{"compound": "Sc3MgCo8", "space_group": "R3m, rhombohedral", "system": "(11-20)-oriented surface", "method": "r²SCAN", "surface energy per unit area [J/m²]": 2.09}
{"compound": "SiClF3", "space_group": "P2_1, monoclinic", "system": "(20-1)-oriented surface", "method": "r2SCAN+rVV10", "surface energy per unit area [J/m²]": 0.10}
{"compound": "In2AlPS3", "space_group": "Cm, monoclinic", "system": "(010)-oriented surface", "method": "r2SCAN+rVV10", "surface energy per unit area [J/m²]": 0.62}
{"compound": "NaCaCl3", "space_group": "R-3, rhombohedral", "system": "(0001)-oriented surface", "method": "r2SCAN+rVV10", "surface energy per unit area [J/m²]": 0.26}